DFT results

[DFT-r2SCAN] YCu2ZnGa (Imm2): field gradient Vzz (Y) = 3.65 ×10²¹ V/m², field gradient's asymmetry (Y) = 0.26, field gradient Vzz (Zn) = 1.40 ×10²¹ V/m², field gradient's asymmetry (Zn) = 0.89, quadrupole coupling size (Zn) = 4.13 MHz, highest NQR line (Zn) = 1.11 MHz
[DFT-r2SCAN] Sr2Y2Cu2O7 (Ima2): electron effective mass = 1.10 electron masses
[DFT-HSE06] K2SbO2(PO4) (Pnma): theoretical band gap = 4.62 eV
[r2SCAN shifted to the HSE06 gap] BaPd2SnS4 (C2): refractive index at long wavelengths = 3.19, electronic permittivity = 10.2, birefringence at long wavelengths = 0.917, birefringence at 589 nm = 1.630, onset of direct absorption at 1 per μm = 1.62 eV, theoretical onset above band gap = 0.46 eV
[r2SCAN+rVV10 shifted to the HSE06 gap] CaV2O2F8 (C2/m): refractive index at long wavelengths = 1.67, electronic permittivity = 2.77, refractive index at 589 nm = 1.69, birefringence at long wavelengths = 0.202, birefringence at 589 nm = 0.215, Abbe number = 36
[DFT-r2SCAN] Y3Ni2Ga4 (C2/m): permittivity at 633 nm (ε1) = -3.8, permittivity at 633 nm (ε2) = 15
[r2SCAN+rVV10] ZnF2·2H2O (C2/m): field gradient Vzz (F) = -3.80 ×10²¹ V/m², field gradient's asymmetry (F) = 0.80
[DFT-r2SCAN] BaGaNbO5 (C2/c) (remark: elastically unstable): elastic constant (C44) = -2.3 GPa, elastic constant (C55) = 86.8 GPa, elastic constant (C66) = 52.5 GPa, elastic constant (C15) = 64.0 GPa, elastic constant (C25) = 14.5 GPa, elastic constant (C35) = -18.8 GPa
[r2SCAN+rVV10] C3H14FInN2O6P2 (P-1): electrons per atom (filled shells, N 2p) = 4.0, band centre from the valence band top (filled shells, N 2p) = -6.56 eV, electrons per atom (filled shells, H 1s) = 0.7, band centre from the valence band top (filled shells, H 1s) = -5.08 eV, electrons per atom (filled shells, In 5s) = 0.5, band centre from the valence band top (filled shells, In 5s) = -6.01 eV
[DFT-r2SCAN] IrCuZn2 (I4/mmm): width of hyperbolic range = 0.00 eV, mean interband ε2 from 800 to 2500 nm = 25
[DFT-r2SCAN] Ti4CoZn (P4/mmm): interband ε2 (3 eV) = 15, interband ε2 (5 eV) = 7.2
[DFT-r2SCAN] Pd6InGe (P4/mmm): electrons per atom (filled shells, Ge 4s) = 1.5, band centre from the Fermi level (filled shells, Ge 4s) = -8.36 eV, electrons per atom (filled shells, Ge 4p) = 2.4, band centre from the Fermi level (filled shells, Ge 4p) = -4.34 eV
[DFT-r2SCAN] K2ScSi4O10F (I4/m): distance to the next valence band = 0.04 eV
[DFT-r2SCAN] RbNaGe2As2 (P3m1): r2SCAN gap without the coupling = 0.63 eV
[DFT-r2SCAN] Ag4Cl3F (Pmmn): nearest neighbours (Ag–F) = 2.27 Å, nearest neighbours (Ag–Cl) = 2.43 Å
[r2SCAN+U] CaMn2O4 (I41/a): site moments (Mn) = 3.32 μB; vs measured: CaMn2O4 (orthorhombic, Pbcm): ordered moment 3.6 μB (for Mn, 4.2 K)
[DFT-r2SCAN] CdZnSeS (R3m): electron density of states mass = 0.14 m_e, effective density of conduction states at 300 K = 1.4e+18 per cm³, distance to the next conduction band = 1.98 eV, hole mass = 0.74 m_e, hole density of states mass = 1.7 m_e, effective density of valence states at 300 K = 5.6e+19 per cm³
[DFT-r2SCAN] Y3Co2In3 (C2/m): plasma frequency = 2.04 eV, rms Fermi velocity = 2.76 ×10⁵ m/s, resistivity times mean free path = 34.6 ×10⁻¹⁶ Ω m², lowest plasma frequency = 1.51 eV, highest plasma frequency = 2.56 eV, resistivity times mean free path along best axis = 22.9 ×10⁻¹⁶ Ω m²
[r2SCAN+rVV10] RbHgRhCl6 (P312): mean Bader charge (Rb) = 0.89 e, mean Bader charge (Hg) = 0.93 e, mean Bader charge (Rh) = 1.05 e, mean Bader charge (Cl) = -0.48 e
[DFT-r2SCAN] YCuSnS3 (Ama2): gap slope with pressure = -12.2 meV/GPa, theoretical gap slope with log volume = 0.53 eV, theoretical least direct gap slope with log volume = -1.28 eV, hydrostatic bulk modulus = 43.3 GPa
[DFT-r2SCAN] Bi2V3S6 (P63/mcm): states at the Fermi level = 0.11 per eV per atom
[DFT-r2SCAN] AgPtO3 (Fd-3m): mean Bader charge (Ag) = 0.79 e, mean Bader charge (Pt) = 1.78 e, mean Bader charge (O) = -0.85 e
[DFT-HSE06] C8H7O9Tb (P-1) (remark: 4f levels left out): theoretical band gap = 6.13 eV
[r2SCAN+U] ZnNpF6 (Fm-3m): nearest neighbours (Zn–F) = 2.01 Å, nearest neighbours (Np–F) = 2.17 Å
[r2SCAN+U] NaFe2F6 (P42nm): nearest neighbours (Fe–F) = 1.93 Å, nearest neighbours (Na–F) = 2.18 Å
[DFT-r2SCAN] LaGaGe2O7 (P21/c): mean Bader charge (La) = 2.27 e, mean Bader charge (Ga) = 2.03 e, mean Bader charge (Ge) = 2.48 e, mean Bader charge (O) = -1.32 e
[DFT-r2SCAN] IrZnGa4 (I4/mcm): unscreened plasma energy of free electrons = 4.72 eV, lowest plasmon = 14.91 eV, plasmonic quality −ε1/ε2 at 633 nm = 0.25, sunlight absorbed by an opaque piece = 39 %, daylight through a 10 nm film = 33 %, width of hyperbolic range = 0.00 eV
[r2SCAN+rVV10] LaAuSb2 (I4/mmm): reflectance (450 nm) = 57 %, reflectance (550 nm) = 57 %, reflectance (633 nm) = 53 %, reflectance (650 nm) = 52 %
[r2SCAN+rVV10] Sn2TaSe6 (C2/m): volume = 25.9 Å³ per atom
[DFT-r2SCAN] NiRuGe (Cm): absorption of a small sphere in water (400 to 700 nm) = 15 μm²/μm³, absorption of a small sphere in water (700 to 1350 nm) = 4.2 μm²/μm³
[DFT-HSE06] K2InGaF6 (R-3): theoretical band gap = 4.53 eV
[DFT-r2SCAN] Sr2Cu3Ge5 (Ibam): formation energy = -0.36 eV per atom